ordered SbSeBr0.5Cl0.5 in Cm, No. 8 by HSE06+D3(BJ) (remark: doubtful: it includes the strain energy of another functional's geometry) => energy of mixing from SbSeCl and SbSeBr in the P63mc structure 1.832 meV/atom